According to r2SCAN+rVV10, C$_{8}$H$_{10}$CdCl$_{2}$N$_{4}$ (No. 7) has an energy separation between the two highest valence bands of 0.00 eV.

At the r2SCAN level, half-Heusler HoAuPb shows a mean Bader charge on holmium atoms of 1.68 e, a mean Bader charge on gold atoms of -1.40 e and a mean Bader charge on lead atoms of -0.28 e.

According to r2SCAN+rVV10, SrHgGeS$_{4}$ (No. 40) has a mean Sr Bader volume of 19.2 Å³, a mean Hg Bader volume of 23.5 Å³, a mean Ge Bader volume of 12.4 Å³ and a mean S Bader volume of 28.8 Å³.

At the HSE06 level, NaAgBe$_{2}$F$_{6}$ (sodium silver beryllium fluoride) (No. 15) shows a calculated direct band gap of 5.32 eV and a calculated band gap with SOC of 5.25 eV.

At the r2SCAN level, PdSi$_{3}$As$_{2}$ (No. 1) shows an interband ε$_{2}$ at 0.5 eV of 2.0, an interband ε$_{2}$ at 0.75 eV of 6.2, an interband ε$_{2}$ at 1 eV of 14, an interband ε$_{2}$ at 1.25 eV of 16, an interband ε$_{2}$ at 1.5 eV of 17 and an interband ε$_{2}$ at 2 eV of 21.

According to HSE06, Cs$_{2}$LiRuI$_{6}$ (cesium lithium ruthenium iodide) (No. 164) has a calculated direct band gap of 1.77 eV.

At the r2SCAN level, Ba$_{2}$Pd$_{3}$In intermetallic (No. 166) shows a formation energy from the elements of -0.59 eV per atom.

According to r2SCAN+U, MnAmO$_{3}$ (manganese americium oxide) (No. 62) has a ρλ figure of merit along the worst transport axis of 505 ×10⁻¹⁶ Ω m² and a charge-current spin polarization P$_{j}$ of -45 %.